Simulation summary

PBEsol gives Ag1 O4 Ru1(010) surface [No. 2] (4.8 Å thick) an electronic density of states near the Fermi level (within about 0.2 eV) of 0.248 states/eV per atom.